When Hf3Nb2C5 in R-3m (at 5 GPa) is calculated with DFT (r2SCAN), the density of states within about 0.2 eV of the Fermi level is 0.273 states/eV per atom.
When rock-salt BaSe (under biaxial strain of +1.5% in the (001) plane, other dimensions fixed) is calculated with GW (G0W0 from PBE), the calculated smallest direct gap is 3.323 eV. As measured, unstrained BaSe (NaCl type, Fm-3m) has a smallest direct gap of 3.66 eV (single crystal, 2 K, direct gap at X point).
We ran DFT (PBEsol) on a two-dimensional structure of BiSbTe3 (+1.6% in-plane biaxial strain) and found that its energy relative to the unstrained cell is 3.629 meV/atom and its mean in-plane stress, positive in tension is 1.105 N/m.
When Ga2AlAs3 in P3m1 (+1.5% (0001) biaxial strain) is calculated with PET-OMAD-S+D3(BJ) (machine-learned potential), the energy relative to the unstrained cell is 4.641 meV/atom and the mean in-plane stress, positive in tension is 2.202 GPa.
We ran DFT (PBEsol) on Sc6GaN7 in Immm (+1% (001) biaxial strain) and found that its volume is 11.1 Å³ per atom.
When Li2TaNbSe6 in R3 is calculated with MACE-MPA-0 (machine-learned potential), the lowest optical phonon at the zone centre (negative if imaginary) is 31.67 cm⁻¹.
When MgLa2WO6 in R-3 (under biaxial strain of +3.6% in the (11-20) plane, other dimensions fixed) is calculated with DFT (PBE) (remark: doubtful: the gap is so narrow that the bands may be crossed or inverted), the calculated smallest direct gap is 0.193 eV.
We ran revPBE on Ir6GeAs in R-3m and found that its density of states within about 0.2 eV of the Fermi level is 0.793 states/eV per atom.